Computed values

Task: estimate the PET-OMat-S (machine-learned potential) result for In4CuLiAsPS4 (Pmn21, #31).
Answer: bulk elastic modulus 50 GPa

Q: What does HSE06 hybrid DFT give for a sheet of InGaTe2 (remark: doubtful)?
A: The EA is 3.8 eV.

Q: What does HSE06 hybrid DFT give for Ca at the Mg position in Pt2LaMg2 (P2/m, #10) (1 in every 12 substituted)?
A: The density of states within about 0.4 eV of the Fermi energy is 0.443 states/eV per atom.

Task: estimate the HSE06 hybrid DFT result for neutral Ni at an interstitial site in EuGe2-type BaSi2 (supercell of 54 atoms, under silicon-rich conditions) (remark: doubtful: it includes the strain energy of another functional's geometry).
Answer: formation energy E_f 0.6 eV

Q: What does DFT (PBEsol) give for the neutral Pd vacancy (site 1 of 3) in AuPd4Ba2Sb3 (P-4m2, #115) (30-atom cell, μ_i = μ_i(pure element))?
A: The formation energy E_f is 1.1 eV.

Q: What does PBEsol+DMFT give for vanadium at the Mn position in Ni2PtMnN (P4/mmm, #123) (1 in every 8 substituted)?
A: The largest screened d-shell local moment in the paramagnetic phase is 3.511 μB and the highest instantaneous on-site magnetic moment of the d electrons is 3.684 μB.

Q: What does HSE06 hybrid DFT give for the (001) Mo8TaTi3 surface (Immm, #71) (slab thickness = 9.5 Å)?
A: The density of states within about 0.2 eV of the Fermi energy is 0.725 states/eV per atom.

Task: estimate the optPBE-vdW result for SrCaAg4 (C2).
Answer: density of states within about 0.4 eV of the Fermi energy 0.398 states/eV per atom

Task: estimate the r2SCAN+SOC result for the (11-20) BiCa2S surface (R-3m, #166) (slab thickness = 8.0 Å).
Answer: surface energy γ 0.7 J m-2

Task: estimate the r2SCAN meta-GGA result for a neutral Ni vacancy in GdNi2 (Fd-3m) (24-atom cell).
Answer: density of states within about 0.4 eV of the Fermi energy 0.654 states/eV per atom, spin polarization near the Fermi level 22.20 %, net spin magnetic moment per cell 57.04 μB and maximum site-projected spin moment 7.215 μB

Task: estimate the MS-PBEl result for Hg5GaMg2Te8 (I-42m, #121) (two solute atoms far from each other) (remark: doubtful: it includes the strain energy of another functional's geometry).
Answer: pair association energy (negative favors association) 0.560 eV

Q: What does HISS give for the (100) Zn5S2SeTe2 surface (I-4m2, #119) (slab thickness = 6.1 Å)?
A: The EA is 3.3 eV.

Task: estimate the HSE06 hybrid DFT result for the (110) Ga4CoRh3 surface (P4/mmm, #123) (slab thickness = 10.5 Å) (remark: doubtful: it includes the strain energy of another functional's geometry).
Answer: surface energy γ 1.5 J m-2

Task: estimate the r2SCAN+D3(BJ)-ATM result for the (0001) AlCu3 surface (P63/mmc, #194) (slab thickness = 8.4 Å).
Answer: electron work function 4.8 eV

Task: estimate the WC result for Ag on a lattice site in fcc Pd (1 in every 27 substituted).
Answer: density of states within about 0.4 eV of the Fermi energy 1.742 states/eV per atom

Task: estimate the rev-vdW-DF2 result for Li at the Pd position in Pd2SrGeP (I4mm, #107) (1 in every 10 substituted).
Answer: density of states within about 0.4 eV of the Fermi energy 0.444 states/eV per atom

Task: estimate the SevenNet-l3i5 (machine-learned potential) result for P substituting for As (next to 3 Ga and 1 In) in InGaAs2 (Pmm2) (1 in 12).
Answer: substitution energy E_sub -0.1 eV

Q: What does DFT (PBEsol) give for Zn at the Ti position in A15 IrTi3 (Pm-3n, #223) (8.33% Zn doping)?
A: The density of states within about 0.4 eV of the Fermi energy is 1.150 states/eV per atom.

Q: What does PBEsol+DMFT give for the (110) surface of MnPd2Sn (Fm-3m) (6.7 Å film)?
A: The largest screened d-shell local moment in the paramagnetic phase is 4.081 μB and the highest instantaneous on-site magnetic moment of the d electrons is 4.152 μB.

Task: estimate the r2SCAN meta-GGA result for the (110) SnLi2K2Te4 surface (Fmm2, #42) (slab thickness = 8.6 Å).
Answer: ionisation energy 5.8 eV

Task: estimate the DFT (PBEsol) result for a neutral Sb-on-In antisite (site 2 of 3) in Al2In5Sb7 (P1, #1) (42-atom cell, μ_i = μ_i(pure element)) (remark: doubtful).
Answer: formation energy E_f 1.2 eV

Task: estimate the PBEsol+D3(BJ) result for a sheet of GaIn3Te3Se (remark: doubtful: it includes the strain energy of another functional's geometry).
Answer: mixing energy relative to isostructural In3GaSe4 and In3GaTe4 sheets 20.73 meV/atom

Task: estimate the r2SCAN meta-GGA result for the (11-20) Ni2Co3Ru2 surface (R3m, #160) (slab thickness = 6.4 Å).
Answer: calculated energy gap 0.0 eV

Q: What does N12 give for the neutral Zr vacancy (site 5 of 5) in NbZr5HfN7 (R3m, #160) (42 atoms per supercell)?
A: The density of states within about 0.4 eV of the Fermi energy is 0.333 states/eV per atom.